DFT results

Within r²SCAN, the (B_{Si}–Cl_{C}) defect complex in 4H-SiC (space group P63mc, No. 186) (in its lowest form at each charge) (remark: not checked against measurements) is found to have a lowest principal value of the elastic dipole (positive if it expands the crystal) (charge +2, Fermi level at the valence band top) of -2.9 eV, a middle principal value of the elastic dipole (positive if it expands the crystal) (charge +2, Fermi level at the valence band top) of 6.1 eV and a highest principal value of the elastic dipole (positive if it expands the crystal) (charge +2, Fermi level at the valence band top) of 13.3 eV.